DFT results

- SiO2(101) (α-cristobalite, 4.9 single silanols/nm²), band of the O-H stretch of hydrogen-bonded OH bonded to Si (one mode per cell) at the reacting site after the step O-H* + HfCl4 → O-HfCl3* + HCl, simulation cell of 1.6 nm²: PBEsol (remark: not checked against measurements; the product may have lower forms) per-cell infrared absorption intensity for light polarized normal to the surface 130 km/mol